formula	space group	case	method	remark	net p spin on the atom (in its PAW sphere) [electrons]
monoclinic hafnium(IV) oxide	-	Al<sub>Hf</sub>-Nb<sub>Hf</sub> associate, charge +1, spin 1/2, about C1 symmetry, nucleus: O with 1 Al at 2.07 Å and 2 Hf at 2.28 to 2.32 Å, with the most spin	HSE06	a lower, rearranged state exists	0.692
θ-Al2O3	C2/m	Mg on Al's site next to Si on Al's site, charge +1, spin 1/2, on the Al site with 4 O at a mean 1.77 Å and the Al site with 6 O at a mean 1.93 Å, about C1 symmetry, nucleus: O with 3 Al at 1.77 to 1.90 Å, 3.09 Å from the atom with the most spin	HSE06	HSE06, which gave the structure, may spread the hole too far	0.020